DFT (PBE) gives a neutral Mo vacancy (next to 6 Se) in a sheet of WMo2S2Se4 (27-atom cell) a vertical distance between the top and bottom atoms of 3.373 angstrom, a mean radial displacement of the defect's first coordination shell (positive outward) of -0.024 angstrom and a largest displacement of a host atom of 0.083 angstrom.

DFT (PBE) gives Ti_Hf× in a sheet of ordered Hf0.75Ti0.25Se2 (supercell size: 36 atoms) a vertical distance between the top and bottom atoms of 3.183 angstrom, a mean radial displacement of the defect's first coordination shell (positive outward) of -0.080 angstrom and a largest displacement of a host atom of 0.082 angstrom.

rev-vdW-DF2 gives an ultrathin sheet of pyrochroite H2MnO2 (number of layers: 2) (remark: not the ground state) a vertical distance between the top and bottom atoms of 8.720 angstrom and an average interlayer distance d of 4.633 angstrom.

DFT (PBE) gives Te_Bi× in a sheet of BiSbTe3 (supercell size: 35 atoms) a vertical distance between the top and bottom atoms of 7.512 angstrom, a mean radial displacement of the defect's first coordination shell (positive outward) of -0.078 angstrom and a largest displacement of a host atom of 0.129 angstrom.